Computed values

## SiO2 (amorphous, surface OH: 4.1 nm⁻²), band of the bend of CH bonded to two C and Hf (mixed with the C-C stretch of CH bonded to two C and Hf; the highest in wavenumber of 6 such; 2 modes per cell) at the reacting site after the step O-H* + O-Hf(C5H5)(NMe2)2* → (O)2Hf(C5H5)(NMe2)* + HNMe2 (earlier: HfCp(NMe2)3 binds at O-H and loses NMe2 as HNMe2), 1.5 nm² supercell
PBEsol results
remark: not checked against measurements; one small patch, and a learned potential made the glass; the product may have lower forms; rough, from few k-points
infrared intensity (per cell, summed over both in-plane directions): 12 km/mol

## β-Si3N4(0001) with NH2 and NH coverages of 6.0 and 6.0 nm⁻², band of the rock of CH3 bonded to Si (mixed with the antisymmetric Si-C stretch of CH3 bonded to Si; the 4th highest in wavenumber of 4 such; one mode per cell) at the reacting site after the step N-H* + SiMe3(NMe2) → N-SiMe2(NMe2)* + CH4, 1.5 nm² supercell
rev-vdW-DF2 results
remark: not checked against measurements; the product may have lower forms
infrared intensity (per cell, field normal to the surface): 0.0 km/mol

## Si(100)-(2×1) with coadsorbed NH2 and H (one pair per dimer, all NH2 along one edge of the dimer row), band of the antisymmetric N-H stretch of NH2 bonded to Si (the lower in wavenumber of 2 such; one mode per cell) at the reacting site after the step N-H* + MoO2Cl2 → N-MoO2Cl* + HCl, 1.2 nm² supercell
r²SCAN+rVV10 results
remark: not checked against measurements; this method's intensities are noisy on Si and Ge, and weak ones by twofold or more; the product may have lower forms
infrared intensity (per cell, field normal to the surface): 2.3 km/mol